Calculations on silicon in place of carbon close to where SiO₂ meets the polar surfaces of the 4H polytype of SiC (depth 0.4 Å in 4H-SiC from interface 2, C-face (0001̄) 4H-SiC/SiO₂, 4-fold Si-coordinated site) with HISS (remark: one site in one model; one charge is only metastable; includes a wider rearrangement of the stack; the same calculation in HSE06 missed its lab check) yield a thermodynamic transition level ε(+2/+1) relative to the 4H-SiC valence band maximum of -1.02 eV.